| formula | space group | system | theory | remark | surface energy σ [J m⁻²] |
|---|---|---|---|---|---|
| Cr2Ru3Al | P-3m1 | (10-10) surface | r2SCAN | - | 2.7 |
| PaCo2(112) surface | #141 | - | r2SCAN | - | 1.1 |
| Rh2VIn(110) surface | #225 | - | r2SCAN | - | 1.5 |
| Cs2RbK6P3(10-13) surface | #164 | - | r2SCAN | - | 0.3 |
| Pr3Ni4As4(001) surface | #71 | NSP calculation | r2SCAN | - | 1.1 |
| Cs35Au36(11-20) surface | #187 | - | r2SCAN | - | 0.2 |
| orthorhombic LaYO3(010) surface | - | - | r2SCAN | - | 1.2 |
| BeGeO3(011) surface | #63 | - | r2SCAN | - | 0.4 |
| BiInO3(111) surface | #15 | alternative slab cut | r2SCAN | - | 0.8 |
| Ge3N4 | P31c | (10-10) surface | r2SCAN | - | 2.3 |
| CsMgBe3F9(11-20) surface | #188 | - | r2SCAN | - | 0.7 |
| GeO2(112) surface | #141 | - | r2SCAN | - | 1.2 |
| Zr3O(11-20) surface | #180 | - | r2SCAN | - | 1.8 |
| BiTaO5(100) surface | #9 | - | r2SCAN | may be polar | 0.9 |
| Ca8FeBi3ON2(100) surface | #123 | - | r²SCAN+rVV10 | - | 0.7 |
| Ba2Fe3O6(O2) | #5 | (110) surface | r²SCAN+U | - | 0.8 |
| Fe3Ni24Si5 | Pm-3m | (100) surface | r2SCAN | - | 2.5 |
| Fe6NiIr3(10-14) surface | #160 | - | r2SCAN | - | 2.4 |
| Mn3CoGe2(10-12) surface | #187 | - | r2SCAN | - | 1.1 |
| Mn2Fe3(001) surface | #67 | - | r2SCAN | - | 1.9 |
| Ni9Ge(111) surface | #83 | - | r2SCAN | - | 2.2 |
| Zn2SnSb2Te(01-13) surface | #156 | - | r²SCAN+rVV10 | - | 0.5 |
| Ni2FeSbO6(11-23) surface | #146 | - | r²SCAN+U | may be polar | 1.5 |
| Li2O(10-10) surface | #194 | - | r2SCAN | - | 0.1 |
| HfTi7 | P-6m2 | (11-21) surface | r2SCAN | - | 2.2 |
| Fe4NiPt2(103) surface | #139 | - | r2SCAN | - | 2.1 |
| Th4Ir7Cu | R-3m | (01-15) surface | r2SCAN | perhaps lowered by a distortion | 1.8 |
| MnAl3N4 | Cm | (10-1) surface | r2SCAN | may be polar | 2.1 |
| Ni3Ge2(10-11) surface | #166 | NSP calculation | r2SCAN | - | 1.5 |
| zinc-blende MnTe(111) surface | - | - | r²SCAN+rVV10 | may be polar | 0.6 |
| Ga2IrO6(112) surface | #18 | - | r2SCAN | may be polar | 1.1 |
| HfTiMnNiSi2 | P21/m | (101) surface | r²SCAN+rVV10 | - | 2.6 |